Calculated properties

compound  symmetry  case  method  remark  ionization potential [eV]
V2SrO6  C2/m, no. 12  (1 1 0) facet, 10.0 Å thick  HSE06  doubtful: the cells may differ in a second way, such as a distortion that only some of them made, so their differences needn't come from the stated change  7.45
Cs2IrClBr5  I4mm  (100) surface, 11.0 Å film  r²SCAN  -  6.13
Ga2InTe3  C2/m, no. 12  2D form, 2-layer slab  vdW-DF-cx  -  4.94
ordered Si0.5Sn0.5  Fmmm, no. 69  (0 0 1) facet, film thickness: 5.5 Å, termination: H  HSE06  -  5.20
CaBa2S3  Immm, no. 71  (0 1 0) facet, 12.3 Å thick  HSE06  -  4.88
InBiO3  Pnma, no. 62  (0 0 1) facet, 5.6 Å thick  r²SCAN  -  5.66
AlBP2  Pmn21, no. 31  (1 0 0) facet, 12.1 Å thick  r²SCAN  -  5.41
ScNaS2  R-3m, no. 166  (11-20) facet, 5.6 Å thick  HISS  -  5.61
CuCaAs  P-6m2, no. 187  (11-20) facet, 4.1 Å thick  r²SCAN+rVV10  -  3.43
NaO  Immm, no. 71  (0 1 0) facet, 19.4 Å thick  LDA  -  4.01
InScS3  Cmc21, no. 36  2D form, 1-layer-thick film  r²SCAN+rVV10  -  6.85
CdCa2O3  P-3m1, no. 164  (10-10) facet, 11.7 Å thick  GGA-PBEsol  -  3.48
ordered Sc2S2.5Se0.5  C2/m, no. 12  (0 1 0) facet, 3.7 Å thick  GGA-PBEsol  -  6.05
KTlSe3  Cmc21  (110) surface, 18.0 Å film  HISS+SOC  -  5.34
Ag2BaGeS4  I222, no. 23  (0 0 1) facet, 8.0 Å thick  GGA-PBEsol  -  5.31
CdCs2GeTe4  I-42m, no. 121  (1 0 0) facet, 4.5 Å thick  GGA-PBEsol  -  5.05
CoY6Br10  P-1, no. 2  (0 1 0) facet, 8.0 Å thick  HISS  -  4.24
PbClI  P4/nmm, no. 129  (1 0 0) facet, 9.5 Å thick  HISS+SOC  -  7.20
Sn2Te3  Pnma, no. 62  2D form, 1-layer-thick film  r²SCAN+rVV10  -  5.19
SiS2  -  (010) surface slab, ~12 Å thick, outermost S replaced by O  HISS  -  8.17
ordered SnPtS0.5Se3.5  Cm, no. 8  2D form, 1-layer-thick film  HSE03  doubtful  6.03
ordered Hf0.6Zr0.4S0.2Se1.8  Cm, no. 8  2D form, 1-layer-thick film  HSE06+D3  -  6.18
VSi2O6  C2/c, no. 15  (0 0 1) facet, 5.0 Å thick  HSE12s  doubtful: this k-mesh is coarse for a metal  8.26
ordered Cd0.4Hg0.4Zn0.2Te  I-4m2, no. 119  (1 0 0) facet, 9.1 Å thick  HSE06  -  5.51